Calculated properties

crystal & system & method & remark & initial-state Zn 1s binding-energy shift (relative to its element's mean in the defect-free film) [eV] & initial-state Zn 1s binding-energy shift (relative to the same atom without the defect) [eV] \\
\hline
a-In-Zn-O (cation ratio In:Zn = 1:2) & Zn atom (neighbours O at 1.84, 1.92 and 1.93 Å; nearest metal Zn at 2.79 Å; 2.15 Å from the defect) at an O vacancy (charge +2; the missing O was bonded to 2 In and 2 Zn; nearest metals Zn at 2.2 Å, In at 2.5 Å, Zn at 2.6 Å, In at 2.6 Å and Zn at 3.3 Å) & r²SCAN & not checked against measurements; a learned potential made the glass; without the cell's charged background, about 0.2 eV higher per unit of positive charge; with the core hole its sign may differ & 1.09 & 1.35 \\